According to r2SCAN+rVV10, HCl on an unpassivated Ge(100) wafer surface, p(2×2) with buckled dimers (adsorbed as the whole molecule, 0.78 per square nanometre) (remark: at best metastable, as a reacted form is lower in r2SCAN+rVV10) has a shortest adsorbate–surface Cl–Ge distance of 2.74 Å and a largest Δr(Cl–H) upon adsorption of 0.076 Å.